LaCu$_2$Bi$_2$S$_2$O$_4$ (space group #12)
functional: r²SCAN+D3(BJ)
lattice constant a: 5.537 angstrom
unit cell dimension b: 5.537 angstrom
c lattice constant: 12.15 angstrom

Mg$_2$CuGa$_8$ (space group #65)
functional: DFT-r2SCAN
lattice constant a: 5.871 angstrom
unit cell dimension b: 5.989 angstrom
c lattice constant: 10.84 angstrom